First-principles data

Formula & Functional & Remark & 0 K thermochemical threshold energy [eV] \\
\hline
gas-phase electron-impact dissociative ionization Ru(C2H4) + e⁻ → Ru⁺ + C2H4 + 2e⁻ & PBE0-D3(BJ)//ωB97X-D3(BJ) & not checked against measurements; an atom's spin-orbit lowering may be too small & 8.86 \\